Simulation summary

Task: estimate the r2SCAN+rVV10 result for a 5-layer stack of WS2 in AbA CaC AbA BaB AcA stacking (registry given bottom first, anions in caps) (remark: not checked against measurements).
Answer: interlayer binding energy per van der Waals gap 22.42 meV Å⁻², potential step (top vacuum minus bottom vacuum) -55.2 mV and out-of-plane 2D polarisation (positive upwards) -0.489 pC/m

Q: What does rev-vdW-DF2 give for an antiparallel bilayer of MoS2 sliding from AbA BaB to AbA CbC stacking (registry given bottom first, anions in caps) (remark: not checked against measurements; sensitive to the choice of valence shells)?
A: The interlayer E$_{bind}$ for AbA BaB stacking is 22.61 meV Å⁻², the energy barrier for sliding out of AbA BaB stacking is 22.66 meV per unit cell, the interlayer sliding barrier per unit area starting from the AbA BaB configuration is 2.616 meV Å⁻², the sliding barrier height (initial stacking AbA CbC) is 6.10 meV per unit cell and the peak interlayer shear stress on sliding from AbA BaB stacking is 594 MPa.

Task: estimate the r2SCAN+rVV10 result for a 4-layer stack of InSe in AbbA BccB CaaC AccA stacking (registry given bottom first, anions in caps) (remark: not checked against measurements).
Answer: interlayer binding energy per van der Waals gap 14.87 meV Å⁻², potential step (top vacuum minus bottom vacuum) -1.9 mV and out-of-plane 2D polarisation (positive upwards) -0.017 pC/m

Task: estimate the r2SCAN+rVV10 result for 3-layer WSe$_2$ with AbA BaB AbA stacking (registry given bottom first, anions in caps) (remark: not checked against measurements).
Answer: interlayer binding energy per van der Waals gap 22.29 meV Å⁻², potential step (top vacuum minus bottom vacuum) 0.0 mV and out-of-plane 2D polarisation (positive upwards) 0.000 pC/m

Task: estimate the optB86b-vdW result for a parallel bilayer of BN sliding from Ab Bc to Ab Ca stacking (sites lettered from the bottom, anions in capitals) (remark: not checked against measurements; sensitive to the choice of valence shells).
Answer: interlayer binding energy E$_b$ 24.11 meV Å⁻², activation energy for interlayer sliding 4.41 meV per unit cell, interlayer slip barrier per unit interface area 0.808 meV Å⁻² and peak interlayer shear stress τ$_{max}$ 278 MPa